{"compound": "HfZrCGe", "space_group": "P-6m2", "method": "optB88-vdW", "density of states N(E) averaged over approximately E_F ± 0.4 eV [states/eV per atom]": 0.367}
{"compound": "In2LaMg6", "space_group": "P4/mmm", "system": "neutral vacant indium site, 36 atoms/cell", "method": "PBEsol", "density of states N(E) averaged over approximately E_F ± 0.4 eV [states/eV per atom]": 0.473}
{"compound": "Nb5Se2", "space_group": "I4/mmm", "method": "HSE06+D3(BJ)", "density of states N(E) averaged over approximately E_F ± 0.4 eV [states/eV per atom]": 0.466}
{"compound": "TaRu2RhAl2", "space_group": "P4mm", "system": "neutral Al vacancy (next to 5 Al, 4 Rh, 4 Ru and 1 Ta), 48-atom cell", "method": "PBEsol", "density of states N(E) averaged over approximately E_F ± 0.4 eV [states/eV per atom]": 0.623}
{"compound": "Al8HfSc3", "space_group": "Cm", "method": "vdW-DF-cx", "density of states N(E) averaged over approximately E_F ± 0.4 eV [states/eV per atom]": 0.492}
{"compound": "Sn3Te4", "space_group": "R-3m", "system": "neutral interstitial neon, 28 atoms/cell", "method": "r2SCAN+rVV10", "remark": "doubtful", "density of states N(E) averaged over approximately E_F ± 0.4 eV [states/eV per atom]": 0.474}
{"compound": "η-Fe5Si3", "system": "substitutional antimony impurity at the iron site (15-fold site), 1 of 20 replaced", "method": "r2SCAN", "density of states N(E) averaged over approximately E_F ± 0.4 eV [states/eV per atom]": 0.612, "electron spin polarization in an energy window around E_F [%]": -49.62, "highest spin moment of any atom [μ_B]": 2.353}
{"compound": "Ga3Nb2Ti", "space_group": "P2/m", "method": "WC", "density of states N(E) averaged over approximately E_F ± 0.4 eV [states/eV per atom]": 0.499}
{"compound": "BaPdSn3", "space_group": "I4mm", "system": "neutral Pd-on-Sn antisite (8-fold site), 25-atom cell", "method": "r2SCAN", "density of states N(E) averaged over approximately E_F ± 0.4 eV [states/eV per atom]": 0.389}
{"compound": "MnCu2SbS4", "space_group": "I-42m", "method": "PBEsol", "density of states N(E) averaged over approximately E_F ± 0.4 eV [states/eV per atom]": 0.332, "electron spin polarization in an energy window around E_F [%]": 54.43, "highest spin moment of any atom [μ_B]": 3.563}
{"compound": "Ru2ZrBa3O9", "space_group": "P6_3/mmc", "method": "PBEsol", "density of states N(E) averaged over approximately E_F ± 0.4 eV [states/eV per atom]": 0.472}
{"compound": "SrCa3Zn", "space_group": "Cm", "system": "neutral Ca vacancy (site 3 of 6), 30-atom cell", "method": "r2SCAN+SOC", "density of states N(E) averaged over approximately E_F ± 0.4 eV [states/eV per atom]": 1.050}
{"compound": "PdRh3Sr2Ge4", "space_group": "P-4m2", "method": "HSE06", "density of states N(E) averaged over approximately E_F ± 0.4 eV [states/eV per atom]": 0.510}
{"compound": "tr6-CaSi2", "method": "HSE06", "density of states N(E) averaged over approximately E_F ± 0.4 eV [states/eV per atom]": 0.126}
{"compound": "Ta2N", "space_group": "P-31m", "system": "substitutional bismuth impurity at the tantalum site, 1 of 18 replaced", "method": "PBEsol", "density of states N(E) averaged over approximately E_F ± 0.4 eV [states/eV per atom]": 0.404}
{"compound": "Pu2BiSb", "space_group": "P4/mmm", "method": "PBEsol", "density of states N(E) averaged over approximately E_F ± 0.4 eV [states/eV per atom]": 3.710, "electron spin polarization in an energy window around E_F [%]": 93.47, "highest Γ-point phonon frequency of the simulation cell [1/cm]": 131.6, "highest spin moment of any atom [μ_B]": 4.896, "energy of mixing ΔE_mix (reference states: PuBi and PuSb, both in space group Fm-3m) [meV atom⁻¹]": 6.479}
{"compound": "Pd12Hf3Ca", "space_group": "P4/mmm", "method": "r2SCAN", "density of states N(E) averaged over approximately E_F ± 0.4 eV [states/eV per atom]": 0.241}
{"compound": "B13C2", "space_group": "R-3m", "system": "substitutional nitrogen impurity at the boron site (next to 6 B), x_N = 1.92%", "method": "r2SCAN", "density of states N(E) averaged over approximately E_F ± 0.4 eV [states/eV per atom]": 0.140}
{"compound": "InZnSr4", "space_group": "P4/mmm", "system": "neutral vacant strontium site (13-fold site), 24 atoms/cell", "method": "HSE06", "density of states N(E) averaged over approximately E_F ± 0.4 eV [states/eV per atom]": 0.745}
{"compound": "In6Cu6La", "space_group": "C2/m", "system": "substitutional manganese impurity at the copper site (site 1 of 2), 1 of 12 replaced", "method": "BLYP", "density of states N(E) averaged over approximately E_F ± 0.4 eV [states/eV per atom]": 0.357, "electron spin polarization in an energy window around E_F [%]": -18.05, "net spin magnetic moment per cell [μ_B]": 3.634, "highest spin moment of any atom [μ_B]": 3.691}
{"compound": "Pt2ZrSi2", "space_group": "Fmmm", "method": "GAM", "remark": "doubtful: the cells may differ in a second way, such as a distortion that only some of them made, so their differences needn't come from the stated change", "density of states N(E) averaged over approximately E_F ± 0.4 eV [states/eV per atom]": 0.509}
{"compound": "Pt3Ni2Al3", "space_group": "P4mm", "method": "PBEsol", "density of states N(E) averaged over approximately E_F ± 0.4 eV [states/eV per atom]": 0.521}
{"compound": "IrNb", "space_group": "Pmma", "system": "substitutional zinc impurity at the iridium site (site 1 of 2), 1 of 12 replaced", "method": "r2SCAN+D3(BJ)-ATM+SOC", "remark": "doubtful: the average over energy may be far from the value at the Fermi level itself, and can even change the other way", "density of states N(E) averaged over approximately E_F ± 0.4 eV [states/eV per atom]": 0.808}
{"compound": "Ni4PdPt2", "space_group": "R3m", "system": "substitutional aluminum impurity at the nickel site (next to 9 Ni and 3 Pd), x_Al = 25%", "method": "r2SCAN+rVV10", "density of states N(E) averaged over approximately E_F ± 0.4 eV [states/eV per atom]": 0.742, "electron spin polarization in an energy window around E_F [%]": -38.09, "net spin magnetic moment per cell [μ_B]": 2.77, "highest spin moment of any atom [μ_B]": 1.027}